The (0001) surface plane of Ir2P2Sr [P3221, no. 154] (P termination above SrIr, from the bulk band edges) was studied in HSE06, where its ionization energy equals 3.73 eV. Within HSE06, the (010) surface plane of Au2BaGeS4 [C2221, no. 20] (Ba termination above 2 S, from the bulk band edges) is found to have an ionization energy of 4.43 eV. The (110) surface plane of Bi2O10Se3 [C2/c, no. 15] (half a plane of O termination above O and Se, from the bulk band edges) was studied in r2SCAN, where its ionization energy equals 7.31 eV. Within r2SCAN, the (101) surface of BeGeAs2 [I-42d] (ending in half a plane of As over Be, from the bulk band edges) is found to have an ionization energy of 4.71 eV. Within r²SCAN+rVV10, the (10-11) surface of Ba5As3 [P63/mcm] (ending in Ba over As, from the bulk band edges) is found to have an ionization energy of 2.65 eV. The (010) surface plane of Cs2Mn3Te4 [Ibam, no. 72] (Mn termination above CsTe2, from the bulk band edges) was studied in HSE06, where its ionization energy equals 5.69 eV. The (10-12) surface plane of Ca2O3V [P-3m1, no. 164] (Ca2O3V termination above Ca2O3V, from the bulk band edges) was studied in HSE06, where its ionization energy equals 2.40 eV. The (012) surface plane of F2FeS6 [P-1, no. 2] (S termination above F, from the bulk band edges) was studied in HSE06, where its ionization energy equals 5.95 eV. The (31-1) surface plane of Ca2N4ScTa [P2/m, no. 10] (Ca2N4ScTa termination above Ca2N4ScTa, from the bulk band edges) was studied in HSE06, where its ionization energy equals 3.31 eV. The (110) surface plane of S5Y2Zr [Pnma, no. 62] (S termination above 2 S, from the bulk band edges) was studied in HSE06, where its ionization energy equals 6.16 eV. Within HSE06, the (20-1) surface plane of Na(CH4ON2)Cl·H2O [C2, no. 5] (H termination above HCl, from the bulk band edges) is found to have an ionization energy of 7.71 eV. Within r2SCAN, the (110) surface plane of Ag3Ge3P6Sn2 [I-43m, no. 217] (Ag2Sn2P2 termination above 2 Ag, from the bulk band edges) is found to have an ionization energy of 4.76 eV. The (100) surface of BaAgSF [P4/nmm] (ending in BaAgSF over BaAgSF, from the bulk band edges) was studied in r2SCAN, where its ionization energy equals 4.29 eV. The (311) surface plane of Nowotny–Juza lithium zinc nitride (half a plane of Li termination above N, from the bulk band edges) was studied in r2SCAN, where its ionization energy equals 3.20 eV. Within r2SCAN, the (010) surface plane of DyP5 [P21/m, no. 11] (DyP termination above P, from the bulk band edges) (remark: 4f levels left out) is found to have an ionization energy of 4.41 eV. The (013) surface plane of BrDyS [Pmmn, no. 59] (Br termination above half a plane of S, Dy and Br, from the bulk band edges) was studied in HSE06 (remark: 4f levels left out), where its ionization energy equals 7.46 eV. The (001) surface plane of cesium tetrabromoaluminate [Pnma, no. 62] (Br termination above Br and CsBr2, from the bulk band edges) was studied in HSE06, where its ionization energy equals 8.06 eV. Within HSE06, the (10-1) surface plane of As2O9Sr2V [Cc, no. 9] (2 O termination above 2 O and Sr2VOAs2, from the bulk band edges) is found to have an ionization energy of 6.89 eV. The (100) surface plane of MoO5Zr [C2/c, no. 15] (O termination above O and ZrMoO, from the bulk band edges) was studied in r2SCAN, where its ionization energy equals 7.20 eV. Within r²SCAN+U, the (10-17) surface of Ba2La2NiTe2O12 [R-3] (ending in O over O, half a plane of Ni, BaLa, TeO, O and O, from the bulk band edges) is found to have an ionization energy of 5.97 eV. Within HSE06, the (11-1) surface plane of AsP3Si2Zn2 [C2, no. 5] (ZnSiAsP termination above ZnP, from the bulk band edges) is found to have an ionization energy of 5.71 eV. Within HSE06, the (0001) surface plane of Föppl-structure lithium peroxide (half a plane of Li termination above O, from the bulk band edges) is found to have an ionization energy of 4.07 eV. The (001) surface plane of Ge3Ni2O8 [C2/m, no. 12] (half a plane of Ge termination above O, from the bulk band edges) was studied in r²SCAN+U, where its ionization energy equals 6.81 eV. Within r2SCAN, the (102) surface plane of AuBiOTe [P4/nmm, no. 129] (AuO termination above Te, from the bulk band edges) is found to have an ionization energy of 4.58 eV.